Simulation summary

We ran rev-vdW-DF2 on AsP3 [R3m, rhombohedral] (biaxial ε_∥ = -2.25%, (0001) plane) (remark: doubtful: it relaxed to a cell whose proportions differ from the given one's by over 8%) and found that its density of states within about 0.2 eV of the Fermi level is 0.208 states/eV per atom, its mean Fermi velocity is 5.565 10⁵ m/s, its energy relative to the unstrained cell is 5.557 meV/atom and its mean in-plane stress, positive in tension is -1.292 GPa.

When Ru7Al [Fm-3m, cubic] ([110], [001] shear strain component = +6.75%) is calculated with r2SCAN, the calculated band gap is 0.00 eV.